Simulation summary

Task: estimate the r²SCAN+rVV10 result for a loss peak (mostly the umbrella of CH3 bonded to Si) in the infrared difference spectrum (after less before, reacting groups only, field normal to the surface, 20 cm-1 line width) of the step O-SiMe3* + AlCl3 → O-AlCl2* + SiMe3Cl (earlier: SiMe3(NMe2) binds at O-H and loses NMe2 as HNMe2) on α-cristobalite SiO2(101) with 4.9 single silanols per nm² (1.6 nm² cell) (remark: not checked against measurements; the product may have lower forms).
Answer: decrease in IR intensity per cell (single-line equivalent, matched by peak height) 7.7 km/mol